DFT results

compound  symmetry  case  theory  total energy per atom referenced to zero strain [meV atom⁻¹]  mean in-plane normal stress in the tension-positive convention [GPa]
ordered Cd₀.₆₂₅Hg₀.₃₇₅Te  Pm, no. 6  biaxially strained by +3% in the (010) plane  Stillinger-Weber (force field)  13.19  2.036